DFT results

Crystal  Symmetry  Theory  Volume [Å³ per atom]
GaAlP2  P-4m2  GFN1-xTB (tight binding)  21.9